Simulation summary

Si (space group Fd3̄m), cleavage along a (111) plane decorated with Ni interstitials, 1.95 Ni per nm² or 1 per 4 primitive cells of the plane, neutral cell, cut between atomic planes 2.36 Å apart by PBEsol on rescaled r2SCAN geometries (remark: not checked against measurements; may depend on the slab's thickness; less certain, as the guest may lift the face's reconstruction) -> change in the relaxed work of separation per Ni atom (its segregation energy from the crystal to the new surface, negative if it embrittles) -1.13 eV, relative change in the relaxed work of separation (from the pure crystal's) -12.5 %, relaxed work of separation (both faces together) 2.48 J/m²